1. Zr3GeO8 (space group Cmmm, #65): DFT-PBE static dielectric constant 49.9
2. rhombohedral TiBaO3, P = 15 GPa: DFT-PBE (remark: doubtful) static dielectric constant 621.7; vs experiment: TiBaO3 (trigonal perovskite, R3m) at ambient pressure: static permittivity 500 (173 to 203 K, approximate, below 100 MHz)
3. zinc-blende GaP (space group F-43m): DFT-PBE static dielectric constant 12.9; vs experiment: static permittivity 11.1 (zincblende, 298 K)
4. alpha-NaN3, P = 3 GPa: DFT-PBEsol static dielectric constant 4.5; vs experiment: NaN3 (R-3m) at ambient pressure: static permittivity 6.4
5. GaPO4 (space group I-4, #82): DFT (r2SCAN) static dielectric constant 4.5; vs experiment: GaPO4 (alpha-quartz type, P3121): static permittivity 6.1 (single crystal, in the basal plane, 298 K, unclamped, at 1 kHz)
6. ZnMgO2 (space group P3m1, #156), +1.6% axial strain along [0001] at fixed cross-section: DFT-PBE static dielectric constant 8.1
7. In3AlP4 (space group P-43m, #215), uniaxial strain ∥ [110]: +2%: DFT-PBEsol (remark: doubtful) static dielectric constant 13.2
8. α-quartz SiO2, P = 4.5 GPa: DFT (LDA) static dielectric constant 5.0; vs experiment: SiO2 (quartz, P3121) at ambient pressure: static permittivity 4.5 (at 1.8 GHz)
9. AlGa3N4 (space group P-43m, #215), uniaxial strain ∥ [111]: +0.5%: DFT-PBE static dielectric constant 10.3
10. Li2ClI (space group R-3m, #166), under biaxial strain of -1.2% in the (10-10) plane: DFT (LDA) static dielectric constant 14.6
11. GaAlCu2O4 (space group P-3m1, #164): DFT-PBEsol static dielectric constant 10.0
12. GaCu2InO4 (space group P-3m1, #164): DFT-PBEsol (remark: doubtful) static dielectric constant 10.1
13. tetragonal BaO2, under biaxial strain of -1% in the (110) plane: DFT-PBE static dielectric constant 17.8; vs experiment: unstrained BaO2 (C11, I4/mmm): static permittivity 10.7 (at 2 MHz)
14. CaF2 (space group Fm-3m, #225): DFT-PBE static dielectric constant 8.4; vs experiment: static permittivity 6.7
15. Zn2SSe (space group P-4m2): DFT-PBEsol static dielectric constant 9.7
16. wurtzite AlN: DFT-PBE static dielectric constant 8.7; vs experiment: static permittivity 8.9 (at 1 GHz)
17. Sc2O3 (space group R-3c, #167): DFT-PBEsol static dielectric constant 20.4; vs experiment: Sc2O3 (Ia-3): static permittivity 14.5
18. Cs2SiF6 (space group Fm-3m), at 5 GPa: DFT-PBEsol static dielectric constant 4.3
19. W3S5Se (space group Cm, #8), (001) plane strained biaxially by +3%, remaining dimensions unchanged: PBE+D3(BJ) (remark: doubtful) static dielectric constant 12.3
20. TiLi8O6 (space group R-3, #148): DFT-PBEsol static dielectric constant 16.0
21. SnSi3O8 (space group Immm, #71): r2SCAN+D3(BJ) static dielectric constant 45.1
22. NbAlO4 (space group Cmmm, #65): DFT (LDA) static dielectric constant 142.7; vs experiment: NbAlO4 (C2/m): static permittivity 12 (ceramic, microwave frequency)
23. TiPbO2S (space group P4mm, #99), P = 10 GPa: DFT-PBE (remark: doubtful) static dielectric constant 74.6
24. ScAlO3 (space group R3c): DFT-PBEsol static dielectric constant 15.4